{"formula": "CdZnTe2", "sg": "P-4m2, #115", "xc": "DFT-PBE", "volume [Å³/atom]": 33}